First-principles data

mBJ predicts that ilmenite-type magnesium metagermanate (space group R-3, #148) (uniaxially strained by -1.5% along [1-100]) has a hole effective mass (harmonic mean over directions) of 1.855 m_0.

r2SCAN+D3(BJ) gives Nb3TeI7 (space group P3m1) (-1.6% uniaxial strain along [11-20]) an electron band mass of 0.88 m_0.

WC gives trigonal Cd2SrN2 (space group P-3m1, #164) (remark: without LO-TO splitting) a maximum zone-center phonon frequency (no LO-TO splitting) of 375 1/cm.

r2SCAN+rVV10 gives orthorhombic BiAu4Hf4Sb3 (space group Fmm2, #42) a calculated band gap of 0.00 eV.

PET-MAD-S 1.6 (machine-learned potential) predicts that TiRu2MoN4 (space group P-3m1) (at 6 GPa) has a cell volume per atom of 9.6 Å3/atom.

DFT (PBEsol) gives monoclinic Mg5CaSe6 (space group C2/m, #12) ((100)-plane biaxial strain: +1.6%) a hole effective mass (harmonic mean over directions) of 0.356 m_0, a strain energy per atom of 4.038 meV/atom and an average of the two in-plane principal stresses (tension taken as positive) of 1.909 GPa.

MACE-MPA-0 (machine-learned potential) gives tetragonal Bi2Eu2Yb2O (space group I4/mmm, #139) ((001)-plane biaxial strain: +1.5%) a cell volume per atom of 28.6 Å3/atom.

r2SCAN meta-GGA predicts that monoclinic Ag2RuO2F4 (space group C2/m, #12) ((010)-plane biaxial strain: -3%) has a unit cell dimension a of 9.543 Å, a lattice constant b of 5.902 Å, a cell parameter along the c axis of 5.274 Å, a ρ of 5.540 g/cm³, an average distance from each atom to its closest neighbor of 1.925 Å and a shortest F nearest-neighbour distance of 1.979 Å.